Computed values

We ran r2SCAN on ZrScN2 (zirconium scandium nitride) in Pmmn (2 + 2 superlattice) and found that its bulk modulus K is 238 GPa. When A-La2O3 (+2.4% biaxial strain in the (0001) plane, other dimensions held) is calculated with PBEsol, the mean NN distance is 2.466 Å, the distance from oxygen to the closest atom in its first coordination shell is 2.395 Å and the longest O bond length in the first coordination shell is 2.750 Å. When Ta in Im-3m (+1% biaxial strain in the (001) plane, other dimensions held) is calculated with PBEsol, the phonon-induced electrical resistivity parallel to the basal plane at 300 K is 13.54 μΩ·cm, the e-ph resistivity at 300 K (I ∥ c) is 13.26 μΩ·cm, the total EPC strength λ is 0.971 and the mean free path le of conduction electrons at 300 K is 3.494 nm. As measured, unstrained Ta (Im-3m) has a resistivity of 13.5 μΩ cm (bulk) and an electron–phonon coupling constant of 0.69 (empirical, from tunnelling or Tc measurements). As measured, unstrained Ta (bcc, Im-3m) has a resistivity of 12.4 μΩ cm (293 K). When LiF in Fm-3m (+2% uniaxial strain along [001]) is calculated with r2SCAN, the energy difference ΔE with respect to the unstrained lattice is 0.856 meV per atom and the uniaxial stress σ (positive in tension) is 2.469 GPa.